Calculated properties

Formula & System & Method & Remark & Result \\
\hline
H migration at Ru(10-10) (toward the bulk) & H overlayer of areal density 10.1 nm⁻² (7 atoms per cell), most weakly held atom penetrating from its optimal site on the surface to its optimal site no more than 2.15 Å beneath it, remainder left adsorbed & rev-vdW-DF2 & not checked against measurements & overall activation barrier E$_a$ (not ZPE-corrected) 1.04 eV; zero-point energy (ZPE) contribution to the activation barrier 0.04 eV; preexponential factor A at 300 °C 7.8e+12 s⁻¹ \\
InF$_3$(01-12) facet & ligand transfer F* + AlCl3 → Cl* + AlFCl2, which hands Cl to a top In atom (originally bonded to 6 F), 1.17 nm² surface cell & r²SCAN+rVV10 & this method missed its lab check on barriers; a higher saddle may lie on the way; a lower path may exist; a more strongly bound state lies off this path & overall activation energy with desorption included, taken as the largest climb from any state to a later one 1.98 eV \\
alpha-cristobalite SiO$_2$ (101) surface, single silanol coverage 4.9 /nm² & reaction O-SiH2(NEt2)* + OH → O-SiH2(OH)* + NEt2 (ligand's substitution by a radical; following O-H* + SiH2(NEt2)2 → O-SiH2(NEt2)* + HNEt2; the grafted Si is bonded to one O of the surface), 1.63 nm² surface cell & ωB97M-V//r²SCAN+rVV10 with a CCSD(T) cluster correction & not checked against measurements; no saddle was found & overall reaction barrier, maximum energy rise from any state to a subsequent state, including product desorption 0.76 eV \\
fluorinated wurtzite ZnO(10-10) with 11.9 F/nm² & ligand transfer F* + SiHCl3 → Cl* + SiHFCl2, which hands Cl to a top Zn atom (originally bonded to 4 F and 1 O), 1.34 nm² surface cell & ωB97M-V//r²SCAN+rVV10 & r2SCAN+rVV10 missed its lab check on barriers; a higher saddle may lie on the way; a more strongly bound state lies off this path; includes a rearrangement after desorption; the saddle covers only a later part of the step; the surface is metastable, as it has a lower form & overall activation energy with desorption included, taken as the largest climb from any state to a later one 0.43 eV \\
fluorinated α-Al$_2$O$_3$(0001), θ(F) = 15.3 nm⁻² & ligand transfer F* + Al(CH3)3 → CH3* + AlF(CH3)2, which hands CH3 to a top Al atom (originally bonded to 3 O and 3 F; already with 1 CH3 in place of as many F), 1.37 nm² surface cell & ωB97M-V//r²SCAN+rVV10 & r2SCAN+rVV10 missed its lab check on barriers; a surface atom is also pulled from its site; other bonds change too; the product has a lower form & overall activation energy with desorption included, taken as the largest climb from any state to a later one 3.19 eV \\
(110) face of germanium capped with hydrogen atoms & reaction GeH3(g) + H* → GeH4(g) (abstraction by a radical) at a surface Ge atom, 1.36 nm² surface cell & rev-vdW-DF2//r²SCAN+rVV10 & r2SCAN+rVV10 missed its lab check on barriers; no saddle was found & overall reaction barrier, maximum energy rise from any state to a subsequent state, including product desorption 0.16 eV \\